Relaxed structures from a DFT study of O on Si's site at the Frank partial of interstitial type in Si (Fd-3m)

They can include metastable forms and reference structures, such as a clean host or a free molecule. Learned potentials proposed many of the starting structures, and made any amorphous part.

The defect in the dipole's cell (OSi623), relaxed in r2SCAN:
624
Lattice="20.0514 -20.3168 -0.0005 20.2121 20.3168 -0.0013 0 0 15.3992" pbc="T T T"
Si 25.354 -12.403 0.015
Si 25.371 -10.062 0.046
Si 18.65 -9.761 0.017
Si 14.122 -9.157 0.005
Si 20.9 -9.012 0.033
Si 14.143 -6.766 0.04
Si 23.328 5.929 0.039
Si 25.548 6.838 0.002
Si 18.802 9.019 0.032
Si 21.048 9.776 0.008
Si 14.338 12.388 0.028
Si 16.612 12.957 0
Si 27.656 -9.542 0.087
Si 27.659 -7.163 0.091
Si 20.93 -6.66 0.066
Si 29.94 -6.662 0.081
Si 23.209 -5.972 0.08
Si 16.38 -5.896 0.061
Si 29.964 -4.296 0.104
Si 23.257 -3.594 0.111
Si 16.397 -3.516 0.108
Si 25.538 -2.87 0.117
Si 11.806 -2.809 0.115
Si 18.678 -2.736 0.112
Si 25.397 -0.438 0.137
Si 21.041 2.756 0.097
Si 23.313 3.547 0.078
Si 16.459 3.598 0.122
Si 16.501 5.973 0.086
Si 9.779 6.55 0.122
Si 18.779 6.668 0.062
Si 12.047 7.122 0.107
Si 12.046 9.499 0.089
Si 14.327 10.044 0.054
Si 18.727 -0.364 0.172
Si 21.004 0.383 0.161
Si 27.544 0.507 0.248
Si 14.172 2.886 0.154
Si 9.757 4.155 0.168
Si 14.184 0.468 0.267
Si 11.92 -0.296 0.421
Si 8.292 -1.333 1.474
Si 6.004 -1.132 1.604
Si 5.944 1.128 1.66
Si 33.486 1.135 1.748
Si 31.158 1.279 1.696
Si 22.067 18.354 1.745
Si 19.714 -19.146 1.778
Si 6.384 -4.756 1.842
Si 8.505 -3.627 1.839
Si 35.713 -1.931 1.825
Si 33.562 -1.125 1.813
O 28.013 0.247 1.808
Si 3.832 1.955 1.753
Si 37.774 1.976 1.776
Si 31.151 3.631 1.84
Si 22.122 16.013 1.841
Si 19.917 19.16 1.777
Si 24.111 -16.063 1.876
Si 17.547 -15.997 1.86
Si 19.744 -15.204 1.87
Si 26.44 -13.259 1.939
Si 13.07 -13.208 1.876
Si 19.75 -12.873 1.904
Si 15.257 -12.232 1.897
Si 21.986 -12.146 1.92
Si 15.276 -9.872 1.927
Si 10.814 -9.556 1.891
Si 17.506 -9.016 1.945
Si 10.86 -7.18 1.886
Si 33.324 -4.745 1.92
Si 35.609 -4.245 1.891
Si 26.712 3.714 1.947
Si 6.357 4.734 1.897
Si 33.278 4.777 1.852
Si 26.706 6.122 1.925
Si 28.845 7.248 1.88
Si 22.197 9.04 1.935
Si 28.888 9.62 1.884
Si 24.422 9.906 1.914
Si 17.705 12.151 1.923
Si 24.43 12.262 1.884
Si 19.937 12.886 1.898
Si 26.614 13.236 1.864
Si 19.929 15.218 1.865
Si 28.742 -10.456 2.018
Si 22.015 -9.809 1.955
Si 24.293 -9.188 1.974
Si 31.008 -7.538 2.027
Si 24.323 -6.822 1.999
Si 17.531 -6.653 1.982
Si 26.609 -6.207 2.016
Si 12.986 -6.024 1.968
Si 19.797 -5.878 1.996
Si 26.665 -3.785 2.028
Si 12.976 -3.59 2.03
Si 19.837 -3.513 2.032
Si 22.131 -2.78 2.044
Si 15.24 -2.735 2.04
Si 17.606 2.797 2.049
Si 24.484 2.772 2.001
Si 19.894 3.531 2.024
Si 19.923 5.895 1.989
Si 13.114 6.193 2.036
Si 22.182 6.678 1.967
Si 15.393 6.818 2.009
Si 8.694 7.483 2.032
Si 15.414 9.181 1.98
Si 17.687 9.815 1.955
Si 10.963 10.408 2.019
Si 13.251 13.243 1.955
Si 28.993 -3.453 2.065
Si 22.162 -0.401 2.095
Si 17.587 0.421 2.106
Si 24.437 0.365 2.126
Si 10.793 3.15 2.128
Si 13.075 3.788 2.071
Si 15.318 -0.342 2.165
Si 10.877 0.714 2.423
Si 8.821 -0.065 3.336
Si 28.079 0.519 3.439
Si 5.019 -1.92 3.55
Si 7.144 1.596 3.579
Si 34.595 1.934 3.623
Si 20.736 -18.343 3.702
Si 32.278 -1.568 3.719
Si 2.862 -1.155 3.659
Si 36.809 -1.144 3.7
Si 30.503 0.154 3.705
Si 2.824 1.157 3.675
Si 36.759 1.17 3.688
Si 18.899 18.356 3.7
Si 20.821 -16.002 3.789
Si 23.039 -15.266 3.803
Si 16.448 -15.229 3.786
Si 23.074 -12.953 3.842
Si 16.426 -12.905 3.818
Si 18.641 -12.096 3.832
Si 11.964 -10.209 3.819
Si 9.712 -6.529 3.802
Si 5.177 -4.208 3.757
Si 9.729 -4.14 3.787
Si 27.939 2.963 3.837
Si 7.441 3.879 3.819
Si 29.997 4.243 3.785
Si 34.486 4.232 3.773
Si 30.003 6.613 3.802
Si 32.135 7.749 3.804
Si 25.582 9.202 3.843
Si 27.744 10.268 3.814
Si 21.05 12.117 3.825
Si 27.787 12.63 3.794
Si 23.26 12.931 3.806
Si 16.613 12.955 3.845
Si 16.635 15.27 3.813
Si 23.22 15.251 3.77
Si 18.848 16.013 3.785
Si 25.354 -12.402 3.865
Si 25.372 -10.06 3.898
Si 18.657 -9.753 3.866
Si 27.656 -9.537 3.938
Si 14.126 -9.153 3.855
Si 20.909 -9.003 3.883
Si 27.657 -7.155 3.948
Si 14.145 -6.763 3.889
Si 20.948 -6.648 3.915
Si 23.234 -5.958 3.928
Si 16.382 -5.894 3.91
Si 32.25 -3.893 3.855
Si 21.057 2.754 3.948
Si 23.335 3.541 3.928
Si 23.338 5.923 3.892
Si 16.501 5.974 3.936
Si 18.779 6.669 3.912
Si 25.566 6.813 3.871
Si 18.802 9.02 3.881
Si 12.045 9.5 3.944
Si 21.048 9.776 3.858
Si 14.326 10.043 3.904
Si 14.338 12.387 3.877
Si 29.933 -6.646 3.986
Si 29.964 -4.273 4.032
Si 23.307 -3.574 3.954
Si 16.4 -3.515 3.956
Si 25.618 -2.868 3.966
Si 11.806 -2.809 3.965
Si 18.682 -2.735 3.96
Si 18.738 -0.364 4.02
Si 25.787 -0.445 3.979
Si 21.021 0.381 4.008
Si 14.172 2.887 4.004
Si 16.459 3.599 3.972
Si 9.755 4.156 4.019
Si 9.778 6.551 3.972
Si 12.045 7.123 3.958
Si 14.183 0.468 4.118
Si 11.918 -0.296 4.272
Si 8.287 -1.333 5.324
Si 5.998 -1.132 5.452
Si 33.669 -1.122 5.545
Si 5.939 1.129 5.508
Si 31.391 1.394 5.52
Si 19.719 -19.145 5.623
Si 35.792 -1.947 5.611
Si 33.667 1.143 5.55
Si 3.826 1.955 5.601
Si 37.781 1.979 5.618
Si 22.064 18.357 5.593
Si 19.913 19.161 5.62
Si 24.11 -16.063 5.725
Si 17.546 -15.995 5.705
Si 19.744 -15.204 5.716
Si 13.085 -13.189 5.73
Si 15.269 -12.22 5.748
Si 10.815 -9.56 5.744
Si 10.861 -7.183 5.737
Si 6.383 -4.755 5.691
Si 35.622 -4.252 5.739
Si 8.503 -3.627 5.689
Si 31.18 3.7 5.718
Si 6.356 4.735 5.748
Si 33.305 4.804 5.712
Si 28.848 7.236 5.739
Si 28.89 9.612 5.74
Si 24.43 12.261 5.733
Si 19.936 12.888 5.747
Si 26.613 13.237 5.714
Si 19.929 15.219 5.712
Si 22.121 16.016 5.688
Si 26.439 -13.258 5.79
Si 19.751 -12.872 5.753
Si 21.987 -12.145 5.769
Si 15.282 -9.863 5.777
Si 22.016 -9.808 5.805
Si 24.293 -9.184 5.825
Si 17.512 -9.01 5.795
Si 17.537 -6.648 5.829
Si 12.986 -6.026 5.817
Si 19.804 -5.873 5.842
Si 33.333 -4.748 5.778
Si 24.517 2.756 5.842
Si 26.769 3.614 5.815
Si 19.925 5.894 5.837
Si 26.737 6.057 5.789
Si 22.186 6.675 5.814
Si 22.199 9.038 5.784
Si 15.413 9.181 5.83
Si 17.686 9.817 5.803
Si 24.423 9.905 5.764
Si 17.704 12.153 5.771
Si 13.257 13.241 5.805
Si 28.743 -10.453 5.87
Si 31.017 -7.546 5.898
Si 24.325 -6.819 5.854
Si 26.607 -6.207 5.878
Si 26.659 -3.795 5.907
Si 12.977 -3.591 5.879
Si 19.85 -3.508 5.873
Si 22.15 -2.779 5.878
Si 15.241 -2.736 5.887
Si 22.244 -0.403 5.894
Si 17.591 0.42 5.949
Si 24.564 0.356 5.896
Si 17.609 2.796 5.896
Si 19.899 3.53 5.869
Si 13.072 3.789 5.92
Si 13.112 6.193 5.886
Si 15.391 6.818 5.858
Si 8.693 7.485 5.882
Si 10.965 10.403 5.88
Si 28.956 -3.245 6
Si 15.32 -0.343 6.012
Si 10.791 3.15 5.978
Si 10.87 0.714 6.273
Si 29.045 -0.879 6.496
Si 8.813 -0.064 7.187
Si 5.016 -1.918 7.399
Si 30.971 0.058 7.388
Si 7.135 1.596 7.431
Si 32.621 -1.601 7.542
Si 2.858 -1.154 7.509
Si 36.8 -1.146 7.543
Si 2.822 1.158 7.527
Si 36.798 1.169 7.547
Si 34.649 1.939 7.484
Si 18.894 18.358 7.547
Si 20.733 -18.343 7.554
Si 20.82 -16.001 7.638
Si 16.46 -15.225 7.638
Si 5.176 -4.206 7.606
Si 9.728 -4.141 7.636
Si 34.504 4.235 7.628
Si 27.785 12.63 7.644
Si 23.219 15.255 7.617
Si 18.854 16.014 7.636
Si 23.039 -15.265 7.653
Si 23.075 -12.952 7.691
Si 16.432 -12.902 7.669
Si 25.356 -12.397 7.715
Si 18.645 -12.097 7.682
Si 11.961 -10.219 7.671
Si 25.376 -10.054 7.748
Si 18.656 -9.755 7.717
Si 14.125 -9.156 7.705
Si 20.905 -9.007 7.732
Si 14.146 -6.765 7.738
Si 9.711 -6.529 7.652
Si 32.265 -3.884 7.705
Si 7.439 3.878 7.669
Si 29.967 4.199 7.659
Si 23.343 5.915 7.735
Si 29.988 6.585 7.664
Si 25.574 6.797 7.711
Si 32.127 7.735 7.658
Si 18.801 9.02 7.728
Si 25.584 9.193 7.687
Si 21.046 9.778 7.704
Si 27.742 10.267 7.664
Si 21.049 12.118 7.673
Si 14.341 12.386 7.728
Si 23.258 12.936 7.652
Si 16.616 12.955 7.697
Si 16.643 15.269 7.664
Si 27.662 -9.53 7.79
Si 27.668 -7.147 7.804
Si 20.937 -6.656 7.765
Si 29.941 -6.602 7.836
Si 23.218 -5.969 7.78
Si 16.384 -5.894 7.758
Si 23.272 -3.591 7.81
Si 16.403 -3.514 7.802
Si 25.56 -2.883 7.834
Si 11.805 -2.811 7.814
Si 18.687 -2.735 7.801
Si 18.761 -0.364 7.848
Si 21.058 0.377 7.821
Si 21.064 2.751 7.788
Si 27.917 2.838 7.772
Si 14.171 2.884 7.85
Si 23.344 3.53 7.766
Si 16.458 3.598 7.816
Si 16.501 5.973 7.783
Si 9.777 6.551 7.822
Si 18.778 6.669 7.757
Si 12.045 7.12 7.811
Si 12.046 9.497 7.8
Si 14.327 10.043 7.755
Si 29.963 -4.213 7.903
Si 25.573 -0.459 7.913
Si 9.754 4.155 7.869
Si 14.179 0.466 7.961
Si 11.915 -0.298 8.118
Si 27.825 0.311 8.101
Si 8.28 -1.333 9.174
Si 5.99 -1.132 9.305
Si 31.42 1.36 9.325
Si 5.931 1.128 9.363
Si 33.7 1.15 9.406
Si 22.059 18.357 9.444
Si 19.727 -19.145 9.483
Si 6.381 -4.753 9.54
Si 8.502 -3.626 9.538
Si 35.871 -1.954 9.504
Si 33.776 -1.112 9.476
Si 3.816 1.954 9.457
Si 37.793 1.979 9.485
Si 22.123 16.017 9.539
Si 19.908 19.161 9.474
Si 24.108 -16.064 9.575
Si 17.551 -15.995 9.559
Si 19.747 -15.204 9.569
Si 26.439 -13.257 9.639
Si 13.084 -13.199 9.58
Si 19.752 -12.873 9.604
Si 15.267 -12.226 9.598
Si 21.987 -12.146 9.619
Si 15.279 -9.868 9.628
Si 10.813 -9.562 9.593
Si 17.508 -9.015 9.644
Si 10.861 -7.184 9.586
Si 33.339 -4.748 9.625
Si 35.63 -4.253 9.593
Si 31.19 3.668 9.559
Si 6.354 4.735 9.597
Si 33.309 4.792 9.563
Si 26.723 6.061 9.644
Si 28.839 7.235 9.592
Si 22.196 9.04 9.628
Si 28.888 9.612 9.59
Si 24.419 9.91 9.602
Si 17.708 12.151 9.621
Si 24.426 12.265 9.577
Si 19.938 12.888 9.596
Si 26.611 13.24 9.562
Si 19.933 15.219 9.563
Si 28.744 -10.453 9.719
Si 22.014 -9.81 9.655
Si 24.29 -9.185 9.675
Si 31.014 -7.523 9.745
Si 24.318 -6.821 9.704
Si 17.53 -6.653 9.68
Si 26.599 -6.206 9.727
Si 12.986 -6.026 9.666
Si 19.793 -5.88 9.693
Si 12.977 -3.591 9.727
Si 19.831 -3.516 9.726
Si 22.12 -2.785 9.735
Si 15.242 -2.737 9.734
Si 17.605 2.795 9.738
Si 24.48 2.757 9.707
Si 19.892 3.529 9.707
Si 26.737 3.617 9.687
Si 19.921 5.894 9.68
Si 13.115 6.185 9.734
Si 22.181 6.677 9.653
Si 15.393 6.815 9.707
Si 8.693 7.485 9.732
Si 15.417 9.178 9.678
Si 17.689 9.815 9.652
Si 10.963 10.417 9.727
Si 13.261 13.243 9.656
Si 26.638 -3.795 9.757
Si 28.914 -3.154 9.833
Si 22.153 -0.408 9.776
Si 17.591 0.419 9.779
Si 24.421 0.358 9.806
Si 10.792 3.148 9.826
Si 13.075 3.783 9.768
Si 15.32 -0.343 9.85
Si 28.824 -0.704 10.146
Si 10.875 0.712 10.121
Si 8.819 -0.065 11.034
Si 30.843 0.066 11.153
Si 5.005 -1.917 11.253
Si 7.14 1.596 11.277
Si 20.722 -18.346 11.422
Si 32.527 -1.592 11.362
Si 2.844 -1.156 11.368
Si 36.841 -1.142 11.432
Si 2.813 1.157 11.387
Si 36.793 1.17 11.41
Si 34.64 1.941 11.357
Si 18.923 18.356 11.422
Si 20.819 -16.003 11.491
Si 23.038 -15.267 11.504
Si 16.462 -15.227 11.491
Si 23.074 -12.953 11.542
Si 16.43 -12.904 11.52
Si 18.643 -12.098 11.532
Si 11.96 -10.222 11.519
Si 9.711 -6.527 11.5
Si 5.175 -4.205 11.457
Si 9.73 -4.139 11.485
Si 32.251 -3.885 11.542
Si 7.44 3.878 11.518
Si 29.964 4.182 11.497
Si 34.505 4.237 11.485
Si 29.989 6.574 11.506
Si 25.549 6.828 11.546
Si 32.125 7.73 11.505
Si 25.574 9.213 11.527
Si 27.739 10.273 11.51
Si 21.048 12.118 11.524
Si 27.785 12.634 11.491
Si 23.257 12.935 11.501
Si 16.621 12.951 11.547
Si 16.649 15.265 11.516
Si 23.218 15.255 11.469
Si 18.859 16.013 11.488
Si 25.355 -12.399 11.565
Si 25.374 -10.056 11.598
Si 18.653 -9.758 11.567
Si 27.66 -9.531 11.639
Si 14.122 -9.159 11.555
Si 20.902 -9.01 11.582
Si 27.66 -7.149 11.65
Si 14.142 -6.768 11.588
Si 20.93 -6.659 11.615
Si 23.21 -5.972 11.63
Si 16.378 -5.898 11.608
Si 21.032 2.755 11.638
Si 27.89 2.849 11.635
Si 23.303 3.549 11.613
Si 23.324 5.929 11.583
Si 16.502 5.972 11.633
Si 18.779 6.667 11.607
Si 18.802 9.019 11.579
Si 12.051 9.487 11.636
Si 21.047 9.776 11.554
Si 14.33 10.04 11.603
Si 14.347 12.383 11.576
Si 29.924 -6.573 11.672
Si 29.937 -4.168 11.728
Si 23.253 -3.595 11.661
Si 16.393 -3.519 11.654
Si 25.537 -2.884 11.683
Si 11.808 -2.81 11.663
Si 18.672 -2.739 11.655
Si 18.708 -0.367 11.702
Si 20.972 0.382 11.677
Si 14.174 2.884 11.701
Si 16.46 3.596 11.666
Si 9.755 4.154 11.718
Si 9.778 6.548 11.671
Si 12.048 7.114 11.654
Si 25.52 -0.457 11.774
Si 14.19 0.466 11.811
Si 11.923 -0.297 11.967
Si 27.772 0.32 11.994
Si 8.287 -1.333 13.02
Si 5.998 -1.132 13.151
Si 5.941 1.128 13.21
Si 33.624 1.143 13.247
Si 31.331 1.333 13.157
Si 35.809 -1.946 13.345
Si 33.696 -1.119 13.308
Si 3.829 1.954 13.304
Si 22.056 18.356 13.313
Si 19.7 -19.146 13.351
Si 24.11 -16.064 13.425
Si 17.547 -15.999 13.414
Si 19.744 -15.207 13.421
Si 13.079 -13.203 13.429
Si 15.262 -12.229 13.447
Si 10.812 -9.559 13.44
Si 10.86 -7.182 13.435
Si 6.382 -4.753 13.39
Si 35.626 -4.252 13.435
Si 8.504 -3.626 13.387
Si 37.756 1.974 13.362
Si 31.18 3.653 13.401
Si 6.356 4.734 13.447
Si 33.299 4.785 13.413
Si 28.838 7.239 13.43
Si 28.887 9.615 13.433
Si 24.427 12.267 13.428
Si 26.612 13.24 13.411
Si 19.93 15.219 13.418
Si 22.122 16.015 13.393
Si 19.903 19.16 13.355
Si 26.439 -13.259 13.488
Si 19.748 -12.876 13.455
Si 21.983 -12.149 13.47
Si 15.276 -9.871 13.477
Si 22.01 -9.814 13.504
Si 24.286 -9.19 13.524
Si 17.505 -9.018 13.495
Si 17.526 -6.656 13.53
Si 12.986 -6.026 13.517
Si 19.788 -5.883 13.543
Si 33.339 -4.751 13.46
Si 24.444 2.776 13.541
Si 26.679 3.697 13.488
Si 19.919 5.895 13.535
Si 26.697 6.112 13.47
Si 22.177 6.679 13.511
Si 22.194 9.042 13.481
Si 15.416 9.179 13.53
Si 17.689 9.815 13.505
Si 24.417 9.914 13.453
Si 17.707 12.151 13.476
Si 19.938 12.887 13.45
Si 13.261 13.239 13.497
Si 28.743 -10.458 13.565
Si 31.02 -7.554 13.552
Si 24.311 -6.827 13.553
Si 26.59 -6.214 13.574
Si 26.623 -3.805 13.598
Si 12.976 -3.591 13.578
Si 19.822 -3.52 13.578
Si 22.107 -2.787 13.587
Si 15.24 -2.737 13.588
Si 22.082 -0.408 13.608
Si 17.585 0.42 13.65
Si 24.314 0.376 13.61
Si 17.602 2.796 13.595
Si 19.888 3.531 13.568
Si 13.076 3.786 13.619
Si 13.115 6.189 13.584
Si 15.394 6.816 13.558
Si 8.693 7.482 13.58
Si 10.966 10.397 13.556
Si 28.895 -3.166 13.69
Si 15.317 -0.343 13.712
Si 10.793 3.148 13.676
Si 28.771 -0.71 14.039
Si 10.879 0.712 13.97
Si 8.821 -0.067 14.883
Si 30.778 0.059 15.035
Si 5.025 -1.92 15.101
Si 7.145 1.595 15.128
Si 32.469 -1.598 15.218
Si 2.87 -1.155 15.215
Si 2.828 1.157 15.23
Si 34.526 1.915 15.236
Si 20.74 -18.343 15.262
Si 20.821 -16.002 15.341
Si 16.449 -15.236 15.34
Si 9.711 -6.527 15.349
Si 5.178 -4.208 15.308
Si 9.729 -4.139 15.335
Si 36.756 -1.148 15.297
Si 36.708 1.167 15.274
Si 29.956 4.199 15.327
Si 34.49 4.22 15.335
Si 29.99 6.585 15.348
Si 27.785 12.635 15.34
Si 23.221 15.251 15.321
Si 18.848 16.014 15.34
Si 18.861 18.36 15.281
Si 23.039 -15.267 15.354
Si 23.073 -12.954 15.391
Si 16.422 -12.911 15.37
Si 18.637 -12.103 15.382
Si 11.96 -10.217 15.368
Si 32.255 -3.904 15.379
Si 27.831 2.953 15.393
Si 7.442 3.879 15.368
Si 32.124 7.737 15.351
Si 25.573 9.219 15.381
Si 27.741 10.274 15.358
Si 21.051 12.116 15.376
Si 23.261 12.93 15.355
Si 16.636 15.273 15.368
